DFT results

1. NaTl3(SeO4)2 in P-3m1: DFT (r2SCAN) E$_{form}$ -1.05 eV/atom
2. C6H13CdNO9 in P21: r2SCAN+rVV10 E$_{form}$ -0.84 eV/atom
3. Co$_{2}$FeGd$_{2}$ in Immm: DFT (r2SCAN) E$_{form}$ -0.06 eV/atom
4. CaTa3S6 in P63/mcm: DFT (r2SCAN) E$_{form}$ -1.54 eV/atom